| Compound | Space group | Case | Theory | Lowest of the three local vibrational mode energies of S (host atoms fixed) [meV] | Second-lowest of the three local vibrational mode energies of S (host atoms fixed) [meV] | Energy of the highest of the three local vibrational modes of S in a frozen host lattice [meV] |
|---|---|---|---|---|---|---|
| Ni₂Al₃ | P3̄m1, trigonal | S bound to the Ni vacancy, sulfur with 7 Al in its first coordination shell | DFT (r2SCAN) | 25 | 25 | 44 |